Simulation summary

r²SCAN gives BiAlO3 (space group R3m) a mean atoms-in-molecules (AIM) basin volume for Bi of 16.8 Å³, a mean atoms-in-molecules (AIM) basin volume for Al of 3.2 Å³ and a mean atoms-in-molecules (AIM) basin volume for O of 12.0 Å³.